Q: What does r²SCAN+rVV10 give for a free-standing Hf0.5Zr0.5O2 slab (parent phase: polar orthorhombic Pca21, orientation: (011), cation layers: 8) (polar axis c, Hf and Zr in alternate planes, at +1.5% biaxial strain, bare, faces named by its polarization as cut) (remark: not checked against measurements; the film left that phase as it relaxed, and what it became depends on the search)?
A: The average bond length d_avg in cation layer 1 counted from the face on the positive side of the polarization is 2.115 Å, the average bond length d_avg in cation layer 2 counted from the face on the positive side of the polarization is 2.138 Å, the average bond length d_avg in cation layer 3 counted from the face on the positive side of the polarization is 2.115 Å, the average bond length d_avg in cation layer 4 counted from the face on the positive side of the polarization is 2.123 Å, the average bond length d_avg in cation layer 5 counted from the face on the positive side of the polarization is 2.123 Å and the average bond length d_avg in cation layer 6 counted from the face on the positive side of the polarization is 2.115 Å.

Q: What does r²SCAN+rVV10 give for a free-standing (100) slab of antipolar orthorhombic (Pbca) ZrO2 with 6 cation layers (indexed on a 10.1 × 5.3 × 5.1 Å cell, with 2 × (O replaced by 2 F) on each face per 27 Å² cell) (remark: not checked against measurements)?
A: The layer-averaged bond length for cation layer 1 (layer 1 outermost, both faces averaged) is 2.112 Å, the layer-averaged bond length for cation layer 2 (layer 1 outermost, both faces averaged) is 2.145 Å and the layer-averaged bond length for cation layer 3 (layer 1 outermost, both faces averaged) is 2.148 Å.

Task: estimate the r²SCAN+rVV10 result for a slab model of the monoclinic HfO2 (-111) surface (P21/c, free-standing, 5 cation layers) (with 4 × (O replaced by NH) on each face per 44 Å² cell) (remark: not checked against measurements).
Answer: layer-averaged bond length for cation layer 1 (layer 1 outermost, both faces averaged) 2.153 Å, layer-averaged bond length for cation layer 2 (layer 1 outermost, both faces averaged) 2.128 Å and layer-averaged bond length for cation layer 3 (layer 1 outermost, both faces averaged) 2.123 Å